DFT results

[PBEsol (partly with r2SCAN force constants) + T-matrix and Boltzmann transport] cubic BN, interstitial Ni atom, defect density 1e20 cm-3, +2 charge state, 2 unpaired spins, electron-phonon scattering not included (remark: the same calculation in r2SCAN missed its lab check on dopants that give free carriers; the defect's scattering is probably a little low; leaves out scattering by the defect's spin or reorientation; rough, as a distortion around the defect is nearly unstable): thermal conductivity (lattice part, 200 K) = 379 W/m-K, thermal conductivity (lattice part, 400 K) = 227 W/m-K, thermal conductivity (lattice part, 600 K) = 202 W/m-K
[PBEsol (partly with r2SCAN force constants) + T-matrix and Boltzmann transport] zinc-blende BAs, interstitial O atom, defect conc. 1E20/cm³, charge 0 (remark: the same calculation in r2SCAN missed its lab check; from a small supercell, whose images affect the defect strongly; rough, as an atom is too loosely held to be harmonic): thermal conductivity (lattice part, 200 K) = 289 W/m-K, thermal conductivity (lattice part, 400 K) = 178 W/m-K, thermal conductivity (lattice part, 600 K) = 138 W/m-K
[r2SCAN + T-matrix and Boltzmann transport] 4H-SiC in P63mc, no. 186, Li incorporated on the Si sublattice, 4H, Si(k) site, neutral charge state, 3 unpaired electrons, defect concentration 1×10²⁰ cm⁻³, directionally averaged (remark: this method missed its lab check; leaves out scattering by the defect's spin or reorientation; the change in the bonds probably reaches beyond the atoms calculated): thermal conductivity (lattice part, 200 K) = 314 W/m-K, thermal conductivity (lattice part, 400 K) = 140 W/m-K, thermal conductivity (lattice part, 600 K) = 96.1 W/m-K
[HSE06 (partly with r2SCAN force constants) + T-matrix and Boltzmann transport] zinc-blende GaP in F-43m, no. 216, interstitial H atom, charge -1, defect conc. 1E20 cm-3, w/o free-carrier scattering (remark: the same calculation in r2SCAN missed its lab check on dopants that give free carriers; the defect's scattering is probably a little low; may not be converged in the phonon mesh): thermal conductivity (lattice part, 200 K) = 60.5 W/m-K, thermal conductivity (lattice part, 400 K) = 32.9 W/m-K, thermal conductivity (lattice part, 600 K) = 23.3 W/m-K
[PBEsol (partly with r2SCAN force constants) + T-matrix and Boltzmann transport] wurtzite AlN in P63mc, no. 186, Ti incorporated on the Al sublattice, neutral defect, S = 1/2, concentration 1 × 10²⁰ cm⁻³, directionally averaged (remark: the same calculation in r2SCAN missed its lab check; leaves out scattering by the defect's spin or reorientation; the force constants are rough; sensitive to a small gap between the defect's levels): thermal conductivity (lattice part, 200 K) = 206 W/m-K, thermal conductivity (lattice part, 400 K) = 112 W/m-K, thermal conductivity (lattice part, 600 K) = 78.8 W/m-K
[r2SCAN + Boltzmann transport (3- and 4-phonon and isotope scattering)] zinc-blende GaSb in F-43m, no. 216 (remark: only informally compared with measurements): thermal conductivity (lattice part, 200 K) = 59.3 W/m-K, thermal conductivity (lattice part, 300 K) = 36.3 W/m-K, thermal conductivity (lattice part, 400 K) = 25.4 W/m-K, thermal conductivity (lattice part, 600 K) = 15.2 W/m-K; vs expt.: thermal conductivity = 0.35 W/(cm K) (zincblende, 300 K)
[HSE06 (partly with r2SCAN force constants) + T-matrix and Boltzmann transport] Si-I, substitutional Sb atom, charge +1, defect conc. 1E20 cm-3, w/o free-carrier scattering (remark: the same calculation in r2SCAN missed its lab check on dopants that give free carriers): thermal conductivity (lattice part, 200 K) = 110 W/m-K, thermal conductivity (lattice part, 400 K) = 62.7 W/m-K, thermal conductivity (lattice part, 600 K) = 44.7 W/m-K
[PBEsol (partly with r2SCAN force constants) + T-matrix and Boltzmann transport] alpha-Ga2O3, C incorporated on the Ga sublattice, orientationally averaged, 1×10²⁰ cm⁻³ defects in the +1 charge state, C displaced from the lattice site on relaxation, without phonon–carrier scattering (remark: the same calculation in r2SCAN missed its lab check on dopants that give free carriers; the defect's scattering is probably a little low): thermal conductivity (lattice part, 200 K) = 18.5 W/m-K, thermal conductivity (lattice part, 400 K) = 9.31 W/m-K, thermal conductivity (lattice part, 600 K) = 6.41 W/m-K